Calculated properties

crystal	symmetry	functional	result
monoclinic C4H6CuO6	P21/c, monoclinic	r2SCAN+rVV10	Cu 3d orbital occupancy per atom 9.2; mean energy of the filled copper 3d states measured from the valence band edge -1.93 eV; H 1s orbital occupancy per atom 0.5; mean energy of the filled hydrogen 1s states measured from the valence band edge -6.01 eV; C 2p orbital occupancy per atom 2.2; mean energy of the filled carbon 2p states measured from the valence band edge -6.20 eV
orthorhombic CoSiZr2	Amm2, orthorhombic	r2SCAN meta-GGA	Zr 4d orbital occupancy per atom 3.1; DOS-weighted average of E − EF over occupied Zr 4d states -2.08 eV; Co 3d orbital occupancy per atom 7.8; DOS-weighted average of E − EF over occupied Co 3d states -2.36 eV; Si 3p orbital occupancy per atom 3.1; DOS-weighted average of E − EF over occupied Si 3p states -3.02 eV
hexagonal Al2Fe3Ge	P63/mmc, hexagonal	r2SCAN meta-GGA	Fe 3d orbital occupancy per atom 6.9; DOS-weighted average of E − EF over occupied Fe 3d states -2.45 eV; Al 3p orbital occupancy per atom 2.3; DOS-weighted average of E − EF over occupied Al 3p states -4.05 eV; Ge 4s orbital occupancy per atom 1.4; DOS-weighted average of E − EF over occupied Ge 4s states -9.54 eV
Ag3Zn4Ga	P4/mmm	r2SCAN meta-GGA	Ga 4p orbital occupancy per atom 2.7; DOS-weighted average of E − EF over occupied Ga 4p states -4.38 eV
orthorhombic F2I2Os	Cmmm, orthorhombic	r2SCAN+rVV10	Os 5d orbital occupancy per atom 6.1; mean energy of the filled osmium 5d states measured from the valence band edge -3.28 eV; I 5p orbital occupancy per atom 4.9; mean energy of the filled iodine 5p states measured from the valence band edge -2.94 eV; F 2p orbital occupancy per atom 5.5; mean energy of the filled fluorine 2p states measured from the valence band edge -5.06 eV
orthorhombic Ag3Au2Sn	Fddd, orthorhombic	r2SCAN meta-GGA	Ag 4d orbital occupancy per atom 9.8; DOS-weighted average of E − EF over occupied Ag 4d states -4.95 eV; Au 5d orbital occupancy per atom 9.8; DOS-weighted average of E − EF over occupied Au 5d states -4.55 eV; Sn 5s orbital occupancy per atom 1.7; DOS-weighted average of E − EF over occupied Sn 5s states -7.57 eV
rhombohedral BrCuLaP	R-3m, rhombohedral	r2SCAN+rVV10	La 5d orbital occupancy per atom 2.0; La 4f orbital occupancy per atom 0.2; mean energy of the filled lanthanum 4f states measured from the valence band edge -2.02 eV; Cu 3d orbital occupancy per atom 9.7; mean energy of the filled copper 3d states measured from the valence band edge -2.51 eV; P 3p orbital occupancy per atom 4.0
trigonal LaAgMo2O8 (silver lanthanum double molybdate)	P-3m1, trigonal	r2SCAN meta-GGA	Ag 4d orbital occupancy per atom 9.9; mean energy of the filled silver 4d states measured from the valence band edge -0.99 eV; La 5d orbital occupancy per atom 1.0; mean energy of the filled lanthanum 5d states measured from the valence band edge -3.40 eV; La 4f orbital occupancy per atom 0.2; mean energy of the filled lanthanum 4f states measured from the valence band edge -2.35 eV
orthorhombic In5La6Sn	Cmmm, orthorhombic	r2SCAN meta-GGA	La 5d orbital occupancy per atom 2.2; DOS-weighted average of E − EF over occupied La 5d states -1.91 eV; La 4f orbital occupancy per atom 0.1; DOS-weighted average of E − EF over occupied La 4f states -1.15 eV; In 5s orbital occupancy per atom 1.2; DOS-weighted average of E − EF over occupied In 5s states -5.50 eV
Ba2Ac2Mn4O11	Cmmm	r2SCAN+U	Ac 5f orbital occupancy per atom 0.4; mean energy of the filled actinium 5f states measured from the valence band edge -3.15 eV; O 2p orbital occupancy per atom 5.0; mean energy of the filled oxygen 2p states measured from the valence band edge -3.07 eV
triclinic Ag5Au4Sn	P-1, triclinic	r2SCAN meta-GGA	Sn 5p orbital occupancy per atom 3.0; DOS-weighted average of E − EF over occupied Sn 5p states -3.91 eV
YNbAsO	P4/nmm	r2SCAN meta-GGA	As 4p orbital occupancy per atom 3.7; DOS-weighted average of E − EF over occupied As 4p states -2.88 eV; O 2p orbital occupancy per atom 4.9; DOS-weighted average of E − EF over occupied O 2p states -3.98 eV
ZrMoAl6	P4/mmm	r2SCAN meta-GGA	Zr 4d orbital occupancy per atom 3.7; DOS-weighted average of E − EF over occupied Zr 4d states -2.19 eV; Mo 4d orbital occupancy per atom 5.7; DOS-weighted average of E − EF over occupied Mo 4d states -2.63 eV; Al 3p orbital occupancy per atom 2.1; DOS-weighted average of E − EF over occupied Al 3p states -3.98 eV
monoclinic Bi2Rb3S6Y	C2/m, monoclinic	r2SCAN+rVV10	Rb 4p orbital occupancy per atom 6.0; mean energy of the filled rubidium 4p states measured from the valence band edge -10.43 eV; Y 4d orbital occupancy per atom 1.7; Bi 6s orbital occupancy per atom 2.0; mean energy of the filled bismuth 6s states measured from the valence band edge -9.50 eV; Bi 6p orbital occupancy per atom 2.1
monoclinic BiGaO5Zr	C2/c, monoclinic	r2SCAN meta-GGA	Ga 4p orbital occupancy per atom 0.8; mean energy of the filled gallium 4p states measured from the valence band edge -3.47 eV; Zr 4d orbital occupancy per atom 1.7; mean energy of the filled zirconium 4d states measured from the valence band edge -3.26 eV; O 2p orbital occupancy per atom 5.0; mean energy of the filled oxygen 2p states measured from the valence band edge -2.30 eV
orthorhombic Ag6Sn6Y	Immm, orthorhombic	r2SCAN meta-GGA	Y 4d orbital occupancy per atom 2.2; DOS-weighted average of E − EF over occupied Y 4d states -2.49 eV; Ag 4d orbital occupancy per atom 9.8; DOS-weighted average of E − EF over occupied Ag 4d states -5.46 eV; Sn 5s orbital occupancy per atom 1.6; DOS-weighted average of E − EF over occupied Sn 5s states -7.43 eV